Crystal; Symmetry; experimental value; Theory; Electrical resistivity at 300 K [μΩ·cm]
Ge3SSc5; P63/mcm, no. 193; -; r2SCAN meta-GGA; 110.0
CoTe2; P-3m1; -; r2SCAN meta-GGA; 27.0
NbAu2; P6/mmm; -; PBEsol + SOC; 14.0
CN7Ti8; Fm-3m, no. 225; -; r2SCAN meta-GGA; 21.0
AuLaMg2Sn; I4mm, no. 107; -; PBEsol + SOC; 34.0
AuBa2Cu; Pmc21, no. 26; -; PBEsol + SOC; 72.0
Ag2Ge2Sr; I4/mmm, no. 139; -; r2SCAN meta-GGA; 13.0
D019 Fe3Sn; -; -; DFT (PBEsol); 21.0
MnP-type TeZr; Pnma, no. 62; -; r2SCAN meta-GGA; 81.0
Ni2SbZr; P63/mmc, no. 194; -; r2SCAN meta-GGA; 56.0
Ag; -; resistivity 1.6 μΩ cm (fcc, 293 K); r2SCAN meta-GGA; 1.8
YPdGa; Pnma; -; r2SCAN meta-GGA; 44.0
EuAg4In8; I4/mmm; -; DFT (PBEsol); 26.0
Nb5P4Pd4; I4/m, no. 87; -; r2SCAN meta-GGA; 70.0
As2BaCu2; I4/mmm, no. 139; -; r2SCAN meta-GGA; 50.0
Ba5Al5Pb; P-6m2; -; r2SCAN meta-GGA; 82.0